{"formula": "Ag3F8Si", "sg": "#21", "xc": "r²SCAN", "D(EF) [per eV per atom]": 0.40}